HfCp2Me2 adsorbed on α-cristobalite SiO2(101) with 4.9 single silanols per nm² (not dissociated, surface concentration 0.61E14 cm-2) was studied in HSE06-D3//r2SCAN+rVV10 (remark: the same calculation in r2SCAN+rVV10 missed its lab check), where its adsorption energy E_ads (negative = exothermic) equals -0.94 eV.
adsorption system of FNO on hydroxylated Al2O3(0001) (α phase), 15.3 bridging OH nm^-2 (not dissociated, surface concentration 0.73E14 cm-2) was studied in HSE06-D3//r2SCAN+rVV10 (remark: not checked against measurements), where its adsorption energy E_ads (negative = exothermic) equals -0.43 eV.
Within HSE06-D3//r2SCAN+rVV10, HfCp(NMe2)3 adsorbed on hydroxylated monoclinic HfO2(-111), with 2.3 terminal OH, 2.3 bridging OH and 2.3 H2O per nm² (coverage 0.76 per nm², intact) (remark: not checked against measurements) is found to have an adsorption energy E_ads (negative = exothermic) of -1.24 eV.
TiCpCl3 adsorbed on Si-terminated TiSi(210) (axes b < c < a) was studied in optB88-vdW//rev-vdW-DF2 (remark: the same calculation in rev-vdW-DF2 missed its lab check), where its E_ads (negative if bound) equals -2.16 eV and its reaction energy to form it from solid titanium and gaseous CH4, HCl and H2 equals -1.26 eV.
Ru(chd)(CO)3 adsorbed on Ru(0001) precovered with 7.5 CO per nm² (1.59 nm² cell, chd: 1,3-cyclohexadiene) was studied in optB88-vdW//rev-vdW-DF2 (remark: the same calculation in rev-vdW-DF2 missed its lab check on clean surfaces), where its E_ads (negative if bound) equals -3.03 eV and its coverage-induced change in adsorption energy from the clean surface (positive if weaker) equals 0.41 eV.
Within rev-vdW-DF2, SiI4 adsorbed on Si-terminated Mo3Si(110) (remark: this method missed its lab check; some starts fell apart, so it may be short-lived) is found to have an E_ads (negative if bound) of -2.56 eV and a formation energy relative to HI(g), SiH4(g) and H2(g) of -5.22 eV.
Within rev-vdW-DF2, H2O on the mixed nitrogen/titanium-terminated TiN (100) surface (remark: this method missed its lab check) is found to have an E_ads (negative if bound) of -0.61 eV.
Sn(NMe2)4 adsorbed on bare anatase TiO2(101) (not dissociated, surface concentration 0.52E14 cm-2) was studied in RPBE-D3//r2SCAN+rVV10 (remark: not checked against measurements), where its adsorption energy E_ads (negative = exothermic) equals -2.20 eV.
Within rev-vdW-DF2//r2SCAN+rVV10, Mo(CO)6(ads) on bare β-phase Ga2O3(010) (not dissociated, surface concentration 0.73E14 cm-2) (remark: not checked against measurements; the surface is metastable, as it has a lower form) is found to have an adsorption energy E_ads (negative = exothermic) of -1.16 eV.
Within optB88-vdW//rev-vdW-DF2, AlH(CH3)2 on Al-terminated θ-CuAl2(001) (remark: the same calculation in rev-vdW-DF2 missed its lab check) is found to have an E_ads (negative if bound) of -1.57 eV and a ΔEf (vs. Al(s), CH4(g), H2(g)) of 0.04 eV.
Within HSE06-D3//r2SCAN+rVV10, AlCl3 on SH/H-terminated Ge(100)-(2×1), one of each per dimer, with the SH groups all on one side of the dimer row (not dissociated, surface concentration 0.78E14 cm-2) (remark: not checked against measurements; counts from the monomer, though the vapour can be largely dimers) is found to have an adsorption energy E_ads (negative = exothermic) of -1.49 eV.
Within rev-vdW-DF2//r2SCAN+rVV10, adsorbed MoO2Cl2 on clean InP(110) (not dissociated, surface concentration 0.68E14 cm-2) (remark: the same calculation in r2SCAN+rVV10 missed its lab check) is found to have an adsorption energy E_ads (negative = exothermic) of -1.36 eV.